compound; space group; functional; volume [Å³/atom]
monoclinic CsRbIn2Cl6; No. 8; PBEsol; 36.4
monoclinic Sn5GeAs6; No. 8; BEEF-vdW; 29.6
Rb2SeSO5; P1; MACE-MPA-0 (machine-learned potential); 23.0
CdI2-type vanadium(II) iodide; -; LDA; 29.3
rhombohedral YAl3N4; No. 160; r2SCAN+D3(BJ); 12.0
orthorhombic Hf3SiC; No. 63; MACE-MPA-0 (machine-learned potential); 16.3
hexagonal Y2Cu2GeSn; No. 187; LDA; 19.2
MgBeSe2; I-42d; PET-OMAD-S (machine-learned potential); 21.0